First-principles data

Crystal & Space group & Case & Functional & Remark & Result \\
\hline
amorphous InGaZnO4 & - & In atom (bonded to 5 O; 3.41 Å from the defect) at an O vacancy (charge 0; the missing O was bonded to 1 Ga and 3 Zn; nearest metals Zn at 1.7 Å, Zn at 1.8 Å, Ga at 1.8 Å, Zn at 2.6 Å and In at 3.4 Å) & r2SCAN & not checked against measurements; a learned potential made the glass; with the core hole its sign may differ & In 1s binding energy shift in the initial-state approximation, relative to the In mean in the pristine film -0.15 eV; defect-induced initial-state shift in the In 1s binding energy of the same atom -0.01 eV \\
clean W(110) & - & F atom (in C4F3; bonded to C; one of 3 alike) of reacted hexafluorobutadiene (split into 3 × F (on W) and C4F3 (on W)), coverage 0.88 per nm² & RPBE ΔSCF on r²SCAN+rVV10 geometries & not checked against measurements; other products may be lower & shift in fluorine 1s binding energy, referred to the vacuum level by adding the adsorbate-free surface's work function, from that of C-bonded F lying 1.31 Å from its heavy neighbor in C₄F₆ vapor -4.32 eV \\
zinc-blende GaAs & F4̄3m, no. 216 & Sr at the Ga position (Sr_Ga), charge -1, Sr relaxed off the site, no free-carrier scattering & HSE06 (partly with r²SCAN force constants) + T-matrix and Boltzmann transport & the same calculation in r2SCAN missed its lab check on dopants that give free carriers; the defect's scattering is probably a little low; from a small supercell, whose images affect the defect strongly & threshold defect concentration (10% decrease in lattice thermal conductivity κ_lat, 300 K) 2.2e+18 per cm³; threshold defect concentration (50% decrease in lattice thermal conductivity κ_lat, 300 K) 4.9e+19 per cm³ \\
zinc-blende Si₀.₅Ge₀.₅ & F4̄3m, no. 216 & Ge vacancy (V_Ge), an ordered alloy, charge -3, spin 1/2, about C2v symmetry, nucleus: Ge with 4 Si at 2.41 to 2.56 Å, 2.56 Å from the atom with the most spin, mean of 2 alike & HSE06 & a lower, rearranged state exists; the state is in doubt; the isotropic part lacks core polarization & ⁷³Ge principal hyperfine coupling constant of smallest magnitude -50.4 MHz; ⁷³Ge principal hyperfine coupling constant of intermediate magnitude -51.6 MHz; ⁷³Ge principal hyperfine coupling constant (largest in magnitude) -61.5 MHz \\